DFT results

SrPtAs (P6₃/mmc, #194) was studied in DFT (LDA), where its DOS near EF (about ±0.4 eV) equals 0.546 states/eV per atom.
the In₅P₃Sb₂ (100) surface (Imm2, #44) (slab thickness = 6.5 Å) was studied in DFT (r2SCAN), where its ionization energy equals 5.19 eV.
A 2D sheet of tetradymite-type Sb₂SeTe₂ (1 monolayer) was studied in PBE+D3(BJ), where its CBM depth below vacuum equals 4.21 eV.
Within DFT (PBE), the (110) surface of argutite (GeO₂) (slab thickness = 12.5 Å) is found to have a computed lowest direct bandgap of 1.721 eV. In the lab, bulk GeO2 (rutile, P42/mnm) shows a band gap of 4.68 eV.
Hf3Zr4C2N5 (I4mm) was studied in DFT (PBEsol), where its lattice parameter a equals 3.223 Å and its c-axis length equals 31.99 Å.
Within PET-OMat-S+D3(BJ) (machine-learned potential), a sheet of Ga2TeSe (P63mc) (3 layers) is found to have a cleavage energy of 0.31 J m-2.
the tetragonal ZrO₂ (100) surface (slab thickness = 7.1 Å) was studied in DFT (LDA), where its CBM depth below vacuum equals 2.63 eV. Experiment gives ZrO2 (phase not stated) an electron affinity of 2.4 eV.
Within hybrid DFT (HSE06), the Ca₂NH (11-20) surface (P-3m1, #164) (slab thickness = 3.5 Å) is found to have a CBM depth below vacuum of 1.15 eV.
Within MACE-MPA-0+D3(BJ) (machine-learned potential), a sheet of Sb4SeTe5 (P2/m) (3 layers) is found to have a cleavage energy of 0.48 J m-2.
the α-Li₂O (111) surface (slab thickness = 5.3 Å) was studied in DFT (r2SCAN), where its computed lowest direct bandgap equals 3.333 eV.
Within r²SCAN+D3(BJ), Hf substituting for Zr in ZrMoS₄ (R3m, #160) (substitution level 1/4) is found to have a lattice parameter a of 3.357 Å, a c-axis length of 36.55 Å, an average bond length at the dopant site (6 nearest neighbors) of 2.506 Å and a relative change in mean atomic volume of -0.226 %.
Within MACE-MPA-0 (machine-learned potential), SiGe₅N₈ (R-3m, #166) is found to have an average volume per atom of 9.9 A^3/atom.
The (11-20) surface of hcp Ru (P63/mmc) (5.4 Å film) was studied in DFT (PBE), where its E_vac − EF equals 4.54 eV. Experiment gives Ru (P63/mmc) a work function of 4.73 eV (contact potential difference).
AgAl5 (P2/m) was studied in DFT (LDA), where its lattice parameter a equals 4.845 Å, its length of lattice vector b equals 2.886 Å, its c-axis length equals 6.803 Å, its ρ_calc equals 4.239 g/cm^3, its avg. NN distance rNN equals 2.784 Å and its β (conventional cell) equals 90.25 degrees.
O substituting for N in willemite-II Si₃N₄ (I-43d, #220) (substitution level 1/16) was studied in PBE+D3 (remark: doubtful: it includes the strain energy of another functional's geometry), where its ΔE_sub equals 0.92 eV.
A neutral In vacancy in CuPt-ordered InGaP₂ (28-atom simulation cell, with respect to the elemental phases) was studied in PET-OMat-S (machine-learned potential), where its formation energy equals 3.70 eV.
Within DFT (PBEsol), the LiMoC₂ (11-20) surface (R-3m, #166) (slab thickness = 6.1 Å) is found to have an E_vac − EF of 4.61 eV.
tetragonal SrTiO₃ was studied in DFT (LDA) (remark: doubtful: it includes the strain energy of another functional's geometry), where its E_form equals -3.57 eV per atom. Measurements on SrTiO3 (perovskite, Pm-3m) find a formation enthalpy of -397 kcal/mol, or -3.44 eV/atom (298 K).
MoCoSi (Pnma, #62) was studied in DFT (PBE), where its lattice parameter a equals 6.039 Å, its length of lattice vector b equals 3.626 Å, its c-axis length equals 6.913 Å, its ρ_calc equals 8.029 g/cm^3, its avg. NN distance rNN equals 2.354 Å and its shortest interatomic distance d_min equals 2.264 Å.
The (110) surface of OsRuAl4 (C2/m) (5.9 Å film) was studied in DFT (PBE), where its E_vac − EF equals 4.33 eV.
A 2D sheet of SnPtS₄ (C2/m, #12) (1 monolayer) was studied in MS2 (remark: doubtful: it includes the strain energy of another functional's geometry), where its E_form equals -0.44 eV per atom.
A neutral C antisite on the Ge site (site 1 of 2) in Ge₂Si₃C₅ (P3m1, #156) (40-atom simulation cell, with respect to the elemental phases) was studied in DFT (PBE), where its formation energy equals 2.37 eV.
Cd3F2Br2Cl2 (Fmmm) was studied in DFT (PBEsol) (remark: doubtful: the cell and its end members may not have kept one structure), where its ΔH_mix relative to Cd₃F₂Br₄ (I4/mmm) and Cd₃F₂Cl₄ (I4/mmm) equals -0.705 meV atom⁻¹.
HgZnSeTe (P3m1, #156) was studied in Stillinger-Weber (force field), where its Hill shear modulus equals 19.09 GPa, its VRH Young's modulus equals 51.38 GPa, its elastic constant C11 equals 75.98 GPa, its elastic constant C12 equals 42.72 GPa, its elastic constant C13 equals 42.48 GPa and its elastic constant C33 equals 94.37 GPa.